DFT results

compound; symmetry; method; result
ordered Hg₀.₅Cd₀.₅I₂; I4̄; DFT-LDA; "ρ_calc 6.10 g cm⁻³; decomposition energy ΔEd (compound minus competing phases) 15 meV/atom"
Nb₃As₂Te₂; P3̄m1; r2SCAN with the coupling to phonons; r2SCAN Sommerfeld coefficient 15.05 mJ/(mol K²)